Calculated properties

Calculations on the tetragonal MgF₂(110)/graphene interface with r2SCAN+rVV10 (remark: this method missed its lab check) yield a static permittivity of the film's bulk crystal along the normal of 5.29 and an electronic permittivity of the film's bulk crystal along the normal of 1.96. With r2SCAN+rVV10, we obtain for Pnma CaZrO3(001) on Im-3m Ta(110) (remark: this method missed its lab check) a static permittivity of the film's bulk crystal along the normal of 29.0 and an electronic permittivity of the film's bulk crystal along the normal of 4.29. With r2SCAN+rVV10, we obtain for the orthorhombic CaZrO₃(100)/1L WS₂ interface (remark: this method missed its lab check) a static permittivity of the film's bulk crystal along the normal of 28.4 and an electronic permittivity of the film's bulk crystal along the normal of 4.32. Calculations on P63/mmc BN(0001) on Im-3m W(111) with r2SCAN+rVV10 (remark: this method missed its lab check) yield a static permittivity of the film's bulk crystal along the normal of 3.34 and an electronic permittivity of the film's bulk crystal along the normal of 2.77.